Simulation summary

ZnCl2(110) (Pna21) grown on 4H SiC(10-10) / r2SCAN+rVV10 with HSE06 band edges / valence offset (film less substrate): -2.24 eV / conduction offset (film less substrate): 0.181 eV